cubic CaSr$_{3}$ [Pm$\bar{3}$m, No. 221] by GGA-PBE -> enthalpy of mixing ΔH$_{mix}$ with respect to pure Fm$\bar{3}$m calcium and Fm$\bar{3}$m strontium 12.60 meV per atom